Computed values

Q: What does r2SCAN+rVV10 give for pyrite-type PtN2 ((111) in-plane biaxial strain of -1.5%, no out-of-plane cell relaxation)?
A: The hole conductivity effective mass (directional harmonic mean) is 0.280 m0, the strain energy per atom is 10.58 meV atom⁻¹ and the average of the two in-plane principal stresses (tension taken as positive) is -12.28 GPa.